r2SCAN+rVV10 predicts that a surface Ni atom (bonded to 5 Si, and to 2 C of the adsorbate; 0.1 Å above the adsorbate-free surface's top heavy atom) beside reacted Pt(MeCp)Me3 (split into C2H6Pt (on Ni and Si), C6H7 (on Ni and Si) and CH3 (on Si)) on clean NiSi(010) (Pnma setting, b the shortest axis) (adsorbed at a surface density of 0.89 × 10¹⁴ per cm²) (remark: the thin slab distorts; the surface is metastable, as it has a lower form; other products may be lower) has a d$_{min}$(Ni–Si) of 2.30 Å, a longest Ni–Si bond of 2.61 Å, a minimum Ni–C bond distance to the adsorbed species of 2.23 Å and a Ni-C bond length to adsorbate (max) of 2.24 Å.